Simulation summary

Crystal & System & Method & Remark & Result \\
\hline
substrate-free HfO2 film 6 cation layers thick, cut parallel to the (001) plane of the tetragonal P42/nmc crystal & 4 adsorbed H2O per face per 25 Å² surface unit cell, indices based on a 3.6 × 3.6 × 5.2 Å unit cell & r2SCAN+rVV10 & not checked against measurements; the film left that phase as it relaxed, and what it became depends on the search & excess energy per surface area (mean of both faces, relative to the crystal and free H2O at 0 K) -1.403 J/m²; energy relative to the bulk monoclinic (P21/c) phase and free H2O at 0 K -243.3 meV per cation \\
a free-standing (001) film of 6 cation layers cut from polar orthorhombic (Pca21) ZrO2 & polar axis c, with 2 × (OH⁻ added on the positive face and H⁺ added on the negative face) per 27 Å² cell, faces named by its polarization as cut & r2SCAN on r2SCAN+rVV10 geometries & not checked against measurements; the film left that phase as it relaxed, and what it became depends on the search & excess energy per surface area (mean of both faces, relative to the crystal and free H2O at 0 K) 0.262 J/m²; energy relative to the bulk monoclinic (P21/c) phase and free H2O at 0 K 122.7 meV per cation \\
unsupported (111) nanosheet comprising 5 cationic layers of orthorhombic Pca21-Hf0.5Zr0.5O2 & polar axis c, Hf and Zr in alternate planes, at +3% biaxial strain, with 1 × (OH⁻ added on the positive face and H⁺ added on the negative face) per 48 Å² cell & r2SCAN on r2SCAN+rVV10 geometries & not checked against measurements; includes the effect of the field from its faces' net charge & excess energy per surface area (mean of both faces, relative to the equally strained crystal and free H2O at 0 K) 1.162 J/m²; energy relative to the bulk monoclinic (P21/c) phase without strain and free H2O at 0 K 453.8 meV per cation; energy change from the bare film (per pair of charges put on the faces, taking up H2O, negative if favorable) -1.696 eV \\